Simulation summary

When K4InBr2Cl3 (C2/m) is calculated with HSE06, the mean distance from Br to its 6 nearest neighbours is 3.292 Å and the mean distance from Cl to its 6 nearest neighbours is 3.224 Å.